Computed values

* Ag₃Ni₃Ru₂ in Pmm2, no. 25: r²SCAN (remark: doubtful: it includes the strain energy of another functional's geometry) formation energy 0.46 eV per atom
* SrHOCl in P6₃mc, no. 186, under biaxial strain of +2.25% in the (112̄0) plane, other dimensions fixed: HSE06 calculated band gap 6.37 eV
* V₂Pb₃SrO₈ in Amm2, no. 38, at the lattice parameters of Ba₃SrV₂O₈: r²SCAN mean distance to the nearest neighbour 2.138 Å, mean distance from the Pb site to its 9 nearest neighbours 2.753 Å
* ZnAgZr in P6̄2m, no. 189, shear strain of +2.4% between the [0001] and [11̄00] directions: rev-vdW-DF2 density of states within about 0.2 eV of the Fermi level 0.806 states/eV per atom
* Re₂Ti₂S₃Te₅ in P3m1, no. 156: HSE06 (remark: doubtful) net magnetic moment 0.10 μB per atom
* Al₃Cu₂ in P3̄m1, no. 164, under biaxial strain of +0.8% in the (101̄0) plane: PBEsol+D3 calculated band gap 0.00 eV
* Hg₃MgS₂Se₂ in R3m, no. 160: SCAN+rVV10 volume 26.3 Å³ per atom
* Zn₈Si in I4/mmm, no. 139, at the lattice parameters of Cu₈Si: r²SCAN calculated band gap 0.00 eV
* Ba2Ca4Si3GeO14 in Pm: PBEsol (remark: doubtful) hole mass (harmonic mean over directions) 4.157 m_e
* orthorhombic Cu₂BaSe₂: HSE06 onset of strong absorption (10 per μm) 2.816 eV, reflectance at 589 nm 25.97 %, refractive index at 589 nm 3.072, extinction coefficient at 589 nm 0.136, refractive index at 193 nm 2.072, extinction coefficient at 193 nm 1.442
* Zn₄Cd₂STe₂Se₃ in Cm, no. 8, under biaxial strain of -2% in the (001) plane: r²SCAN volume 25.4 Å³ per atom
* Ti₃HfC₂N₂ in R3̄m, no. 166: PBEsol lowest optical phonon at the zone centre (negative if imaginary) 129.2 cm⁻¹